Task: estimate the r2SCAN on r2SCAN+rVV10 geometries result for the reaction Si-O + HF → Si-F + H-O of one molecule with one Si-O bond in porous organosilicate glass (SiCOH) with two methyl groups to three Si (modelled as Si27C18O45H54) (at one 1.62 Å bond picked for a low transition state, with the attacked Si bonded to 3 O and 1 C, and the leaving O to 2 Si at an angle of 136° to the bond) (remark: not checked against measurements; the glass is a bond-switching model).
Answer: energy of the pre-reaction complex relative to the gas-phase molecule and the bare glass -0.38 eV